1. CuGaZn (space group Pmmm, No. 47): PET-OMAD-S (machine-learned potential) polycrystalline shear modulus in the Voigt-Reuss-Hill approximation 34.03 GPa, polycrystalline Young's modulus (Hill) 90.55 GPa, Poisson's ratio (Voigt–Reuss–Hill average) 0.330, polycrystalline P-wave velocity 4.346 km s⁻¹, shear sound speed (polycrystalline) 2.187 km s⁻¹, elastic Debye temperature θ$_{D}$ 293.1 K
2. L12 Co$_{3}$Ti: PET-OMat-S (machine-learned potential) polycrystalline shear modulus in the Voigt-Reuss-Hill approximation 79.30 GPa, polycrystalline Young's modulus (Hill) 207.0 GPa, c$_{11}$ 225.9 GPa, c$_{12}$ 152.4 GPa, c$_{44}$ 132.0 GPa